Calculated properties

surface reaction CH₃CH₂OH(ads) + F(ads) → CH₃CH₂O(ads) + HF(ads) on Ru(0001) by harmonic transition-state theory on optB88-vdW//rev-vdW-DF2 (remark: the same calculation in rev-vdW-DF2 missed its lab check on barriers; a lower minimum lies just before the saddle) => log10 of the forward rate constant in s⁻¹ at 200 °C, per site at unit coverages 11.6, log10 of the forward rate constant in s⁻¹ at 300 °C, per site at unit coverages 11.8, log10 of the forward rate constant in s⁻¹ at 400 °C, per site at unit coverages 12.0
CpTiCl3* + AlI₂* → CpTiCl2* + AlClI₂* on the Al-terminated γ-TiAl(110) surface by harmonic transition-state theory on optB88-vdW//rev-vdW-DF2 (remark: the same calculation in rev-vdW-DF2 missed its lab check on barriers; the saddle is only one stage's, and another may be higher; DFT didn't follow the whole path; further bonds break past the saddle) => log10 of the forward rate constant in s⁻¹ at 200 °C, per site at unit coverages 10.2, log10 of the forward rate constant in s⁻¹ at 300 °C, per site at unit coverages 10.6, log10 of the forward rate constant in s⁻¹ at 400 °C, per site at unit coverages 10.8, log10 of the reverse rate constant in s⁻¹ at 300 °C, per site at unit coverages 4.5
Ta(CH₃)₂Cl* → Ta(CH₃)₂* + Cl* on the N-terminated ε-TaN(101̄1) surface by harmonic transition-state theory on optB88-vdW//rev-vdW-DF2 (remark: the same calculation in rev-vdW-DF2 missed its lab check on barriers) => lg(k_fwd/s⁻¹) at 200 °C 10.9, lg(k_fwd/s⁻¹) at 300 °C 11.3, lg(k_fwd/s⁻¹) at 400 °C 11.5, log10 of the reverse rate constant in s⁻¹ at 300 °C, per site at unit coverages 6.6
CHCCH* fragmentation step giving CHC* + CH* on an Mo(110) slab by harmonic transition-state theory on RPBE//rev-vdW-DF2 => lg(k_fwd/s⁻¹) at 200 °C 8.1, lg(k_fwd/s⁻¹) at 300 °C 9.0, lg(k_fwd/s⁻¹) at 400 °C 9.6, log10 of the reverse rate constant in s⁻¹ at 300 °C, per site at unit coverages 1.2
bond scission of adsorbed CH₃CH₂CH₂C that gives CH₃CH₂CHC* and H* on rhodium (211) by harmonic transition-state theory on optB88-vdW//rev-vdW-DF2 (remark: the same calculation in rev-vdW-DF2 missed its lab check on barriers) => lg(k_fwd/s⁻¹) at 200 °C 7.7, lg(k_fwd/s⁻¹) at 300 °C 8.6, lg(k_fwd/s⁻¹) at 400 °C 9.2, log10 of the reverse rate constant in s⁻¹ at 300 °C, per site at unit coverages 6.5
the reaction CHC* → CH* + C* on Al/Sc-terminated Al3Sc(111) precovered with 13.8 N per nm², 1.16 nm² cell by harmonic transition-state theory on RPBE//rev-vdW-DF2 (remark: the surface itself rearranges; the layer rearranges into a lower form than its reference; the layer has a lower arrangement that the search missed; the barrier may be too high, as the path starts above the reactants' lowest state; counts from the reactant's rearranged layer; the top may be too high, as its layer is in a higher form than the reactant's; the layer is metastable) => lg(k_fwd/s⁻¹) at 200 °C -20.5, lg(k_fwd/s⁻¹) at 300 °C -14.8, lg(k_fwd/s⁻¹) at 400 °C -10.9
conversion of surface-bound IrCl(CO)₃ and Si(CH₃)₃ into surface-bound Ir(CO)₃ and SiCl(CH₃)₃ on Ir(111) by harmonic transition-state theory on optB88-vdW//rev-vdW-DF2 (remark: the same calculation in rev-vdW-DF2 missed its lab check on barriers) => log10 of the forward rate constant in s⁻¹ at 200 °C, per site at unit coverages -1.1, log10 of the forward rate constant in s⁻¹ at 300 °C, per site at unit coverages 1.4, log10 of the forward rate constant in s⁻¹ at 400 °C, per site at unit coverages 3.1, log10 of the reverse rate constant in s⁻¹ at 300 °C, per site at unit coverages 4.2
loss of one N(CH₃)₂ ligand from Al(N(CH₃)₂)3Cl* to form Al(N(CH₃)₂)2Cl* + N(CH₃)₂* on the Al-terminated Al₃Ta(110) facet by harmonic transition-state theory on r2SCAN+rVV10//rev-vdW-DF2 (remark: the same calculation in rev-vdW-DF2 missed its lab check on barriers; the barrier may be too low, as DFT didn't follow the whole path) => lg(k_fwd/s⁻¹) at 200 °C 10.0, lg(k_fwd/s⁻¹) at 300 °C 10.5, lg(k_fwd/s⁻¹) at 400 °C 10.9, log10 of the reverse rate constant in s⁻¹ at 300 °C, per site at unit coverages 0.5
H atom transfer from adsorbed SiH₂Br to the Si-terminated C54-TiSi₂(111) surface, leaving SiHBr* by harmonic transition-state theory on optB88-vdW//rev-vdW-DF2 (remark: the same calculation in rev-vdW-DF2 missed its lab check on barriers) => lg(k_fwd/s⁻¹) at 200 °C 10.1, lg(k_fwd/s⁻¹) at 300 °C 10.5, lg(k_fwd/s⁻¹) at 400 °C 10.8, log10 of the reverse rate constant in s⁻¹ at 300 °C, per site at unit coverages 9.1
loss of one H atom from adsorbed CH₂OH to the surface, forming CHOH* and H*, on Si-terminated MoSi₂(112) in the tetragonal phase by harmonic transition-state theory on RPBE//rev-vdW-DF2 (remark: the barrier may be too low, as DFT didn't follow the whole path) => lg(k_fwd/s⁻¹) at 200 °C -3.4, lg(k_fwd/s⁻¹) at 300 °C -0.6, lg(k_fwd/s⁻¹) at 400 °C 1.4
dissociation of adsorbed Ti(NH₂)Cl₄ into adsorbed Ti(NH)Cl₄ and H on the N/Ti-terminated TiN(100) surface by harmonic transition-state theory on rev-vdW-DF2 (remark: this method missed its lab check on barriers) => lg(k_fwd/s⁻¹) at 200 °C 0.4, lg(k_fwd/s⁻¹) at 300 °C 2.5, lg(k_fwd/s⁻¹) at 400 °C 4.1, log10 of the reverse rate constant in s⁻¹ at 300 °C, per site at unit coverages 8.5
reaction Ir(cyclo[CCH2CH2CHCHCH2CH2CH])* → Ir* + cyclo[CCH2CH2CHCHCH2CH2CH]* on Si-terminated IrSi(011) (axes b < a < c) by harmonic transition-state theory on RPBE//rev-vdW-DF2 (remark: only an estimate, as no saddle converged) => lg(k_fwd/s⁻¹) at 200 °C -5.9, lg(k_fwd/s⁻¹) at 300 °C -2.6, lg(k_fwd/s⁻¹) at 400 °C -0.2, log10 of the reverse rate constant in s⁻¹ at 300 °C, per site at unit coverages 13.1
dissociation of adsorbed CH₂C into adsorbed CHC and H on the Hf/N-terminated HfN(100) surface by harmonic transition-state theory on rev-vdW-DF2 (remark: this method missed its lab check on barriers; the program warned about an electronic state) => lg(k_fwd/s⁻¹) at 200 °C 10.4, lg(k_fwd/s⁻¹) at 300 °C 11.0, lg(k_fwd/s⁻¹) at 400 °C 11.3, log10 of the reverse rate constant in s⁻¹ at 300 °C, per site at unit coverages 7.2
H transfer from adsorbed CH₂CH to the Ni/Si-terminated NiSi(010) surface (unit cell with b < a < c) to give C₂H₂* and H* by harmonic transition-state theory on r2SCAN+rVV10//rev-vdW-DF2 (remark: the same calculation in rev-vdW-DF2 missed its lab check on barriers) => lg(k_fwd/s⁻¹) at 200 °C 5.6, lg(k_fwd/s⁻¹) at 300 °C 6.9, lg(k_fwd/s⁻¹) at 400 °C 7.8, log10 of the reverse rate constant in s⁻¹ at 300 °C, per site at unit coverages 5.2
bond scission of adsorbed CH₂CO that gives CH₂C* and O* on copper (111) by harmonic transition-state theory on optB88-vdW//rev-vdW-DF2 (remark: the same calculation in rev-vdW-DF2 missed its lab check on barriers) => lg(k_fwd/s⁻¹) at 200 °C -2.2, lg(k_fwd/s⁻¹) at 300 °C 0.2, lg(k_fwd/s⁻¹) at 400 °C 1.9, log10 of the reverse rate constant in s⁻¹ at 300 °C, per site at unit coverages 6.4, log10 of the fraction of gas-phase collisions with the surface that lead to reaction at 300 °C -12.1
bond scission of adsorbed CH₃I that gives CH₃* and I* on cobalt (0001) by harmonic transition-state theory on r2SCAN+rVV10//rev-vdW-DF2 (remark: the same calculation in rev-vdW-DF2 missed its lab check on barriers) => lg(k_fwd/s⁻¹) at 200 °C 12.0, lg(k_fwd/s⁻¹) at 300 °C 12.3, lg(k_fwd/s⁻¹) at 400 °C 12.6, log10 of the reverse rate constant in s⁻¹ at 300 °C, per site at unit coverages -3.2, log10 of the fraction of gas-phase collisions with the surface that lead to reaction at 300 °C 0.0
PO* → O* + P* on Al-terminated RuAl(100) by harmonic transition-state theory on r2SCAN+rVV10//rev-vdW-DF2 (remark: the same calculation in rev-vdW-DF2 missed its lab check on barriers) => lg(k_fwd/s⁻¹) at 200 °C 7.6, lg(k_fwd/s⁻¹) at 300 °C 8.5, lg(k_fwd/s⁻¹) at 400 °C 9.2, log10 of the reverse rate constant in s⁻¹ at 300 °C, per site at unit coverages 1.1
the reaction Pt(CH3)(cod)* → Pt(cod)* + CH3* on Si-terminated PtSi(011) (axes b < a < c), cod: 1,5-cyclooctadiene by harmonic transition-state theory on r2SCAN+rVV10//rev-vdW-DF2 (remark: the same calculation in rev-vdW-DF2 missed its lab check on barriers) => lg(k_fwd/s⁻¹) at 200 °C 8.9, lg(k_fwd/s⁻¹) at 300 °C 9.5, lg(k_fwd/s⁻¹) at 400 °C 9.9, log10 of the reverse rate constant in s⁻¹ at 300 °C, per site at unit coverages -5.0
*SiHF → *SiF + *H on NbSi₂(101̄2) (Si-terminated) by harmonic transition-state theory on optB88-vdW//rev-vdW-DF2 (remark: the same calculation in rev-vdW-DF2 missed its lab check on barriers; the surface itself rearranges) => lg(k_fwd/s⁻¹) at 200 °C 11.3, lg(k_fwd/s⁻¹) at 300 °C 11.6, lg(k_fwd/s⁻¹) at 400 °C 11.9
cyclo[C(CH₂CH₃)(SiCl)CHCHCHCH]* decomposition to (EtCp)* and SiCl* over Ni-terminated δ-Ni₂Si(100) (indexed with b < a < c) by harmonic transition-state theory on r2SCAN+rVV10//rev-vdW-DF2 (remark: the same calculation in rev-vdW-DF2 missed its lab check on barriers; a lower path, on which other bonds change too, may exist) => lg(k_fwd/s⁻¹) at 200 °C 4.2, lg(k_fwd/s⁻¹) at 300 °C 5.7, lg(k_fwd/s⁻¹) at 400 °C 6.8, log10 of the reverse rate constant in s⁻¹ at 300 °C, per site at unit coverages 2.7
reaction Al(CH3CH(CH2)CH3)2(Cp)* → Al(CH3CH(CH2)CH3)(Cp)* + CH3CH(CH2)CH3* on Al-terminated θ-CuAl2(001) by harmonic transition-state theory on rev-vdW-DF2 (remark: this method missed its lab check on barriers) => lg(k_fwd/s⁻¹) at 200 °C 9.5, lg(k_fwd/s⁻¹) at 300 °C 10.2, lg(k_fwd/s⁻¹) at 400 °C 10.6, log10 of the fraction of gas-phase collisions with the surface that lead to reaction at 300 °C 0.0
RuCl(CO)₃* → RuCl(CO)₂* + CO* on Ru/Si-terminated RuSi(110) with the CsCl structure by harmonic transition-state theory on optB88-vdW//rev-vdW-DF2 (remark: the same calculation in rev-vdW-DF2 missed its lab check on barriers; the saddle has no imaginary mode on a rigid slab) => lg(k_fwd/s⁻¹) at 200 °C 10.7, lg(k_fwd/s⁻¹) at 300 °C 11.1, lg(k_fwd/s⁻¹) at 400 °C 11.4, log10 of the reverse rate constant in s⁻¹ at 300 °C, per site at unit coverages 7.0
scission of surface-bound CHCHCCCH into surface-bound CHCHC and CHC on the Co/Si termination of CoSi(100) by harmonic transition-state theory on optB88-vdW//rev-vdW-DF2 (remark: the same calculation in rev-vdW-DF2 missed its lab check on barriers) => lg(k_fwd/s⁻¹) at 200 °C 2.0, lg(k_fwd/s⁻¹) at 300 °C 4.0, lg(k_fwd/s⁻¹) at 400 °C 5.5, log10 of the reverse rate constant in s⁻¹ at 300 °C, per site at unit coverages 8.3